Computed values

BaTiO3 (perovskite), (001) film clamped to the lattice of SrMoO3, space group Cm, pseudocubic axes a ≤ b, single domain at 0 K and fixed strain by PBEsol (remark: the same calculation in r2SCAN+rVV10 missed its lab check; the cell is polar, so this may be a frozen ferroelectric's response; r2SCAN+rVV10 missed a lab check of how strain shifts anatase's soft mode) => induced out-of-plane polarisation at a field of 1 MV/cm, in the softer sense 2.94 μC/cm², electrostatic energy density stored at 1 MV/cm in the dielectrically softer direction along the film normal 1.51 J/cm³
oxygen vacancy in amorphous In–Ga–Zn–O (In:Ga:Zn = 3:1:2), EF − E_CBM = 0, Δμ = 0 with respect to ½O2 by HISS (remark: a learned potential made the glass; not checked against measurements) => site-to-site variation (standard deviation) of ΔHf for the defect with charge +2 0.65 eV
diamond cubic Si (#227), defect pair of a substitutional In impurity and the vacancy, energetically preferred configuration in each charge state by HSE06 (remark: the spin is unsure) => (0/-1) charge transition level above the VBM at -1.5% hydrostatic volume change 0.594 eV, (0/-1) charge transition level above the VBM at +1.5% hydrostatic volume change 0.592 eV, charge transition level ε(0/-1) relative to the VBM at -2% biaxial strain in the (001) plane, most favorable defect orientation 0.554 eV, charge transition level ε(0/-1) relative to the VBM at +2% biaxial strain in the (001) plane, most favorable defect orientation 0.451 eV, (0/-1) charge transition level above the VBM at -1% strain under uniaxial stress along [110], most favorable defect orientation 0.524 eV, (0/-1) charge transition level above the VBM at +1% strain under uniaxial stress along [110], most favorable defect orientation 0.575 eV
GaN(10-10) surface with every top-layer Ga capped by one NH2 and every top-layer N capped by one H, reaction N-H* + SiMe3(NMe2) → N-SiMe3* + HNMe2 (first ligand exchange), 0.99 nm² supercell by rev-vdW-DF2//r²SCAN+rVV10 (remark: r2SCAN+rVV10 missed its lab check on barriers) => activation barrier relative to the adsorbed state 1.74 eV, saddle-point energy relative to the separated reactants 1.24 eV, energy barrier of the reverse surface reaction, from adsorbed products 1.77 eV, Ea,overall incl. desorption (largest energy increase from any state to a later one) 1.74 eV
zinc-blende BAs, Mg incorporated on the B sublattice by r2SCAN => distance between Mg and its nearest neighbor As in the -1 charge state 2.29 Å, distance of the Mg atom from the lattice site, charge -1 0.01 Å
appearance of Cl⁺ from gaseous AsClBr2 under electron impact (co-products: AsBr2 + 2 e⁻) by PBE0-D3(BJ)//ωB97X-D3(BJ) (remark: not checked against measurements) => 0 K thermochemical limit for the reaction 16.07 eV
zinc-blende GaAs (F-43m), B on Ga's site next to a vacancy of Ga, charge -3, Cs symmetry, local vibrational mode: the 2nd highest of 3 by PBEsol at r²SCAN's lattice => harmonic mode frequency ω (64-site supercell, Brillouin zone sampled at one point) 477 1/cm
clean (111) surface of copper, reaction HfCl4 → HfCl3* + Cl* at a full inhibitor layer of 2,2,6,6-tetramethyl-3,5-heptanedione (enol) (bound by Hthd → C11H19O2* + ½ H2; 1.3 per nm²), surface cell area 1.48 nm² by r²SCAN+rVV10 (remark: not checked against measurements; an unconfirmed saddle; includes a rearrangement of the surface; the inhibitors move aside, over an unknown barrier) => ETS − E(separated reactants) -2.61 eV, ΔE‡ shift of the TS level by the inhibitor (inhibited − uninhibited, best site on each) -1.50 eV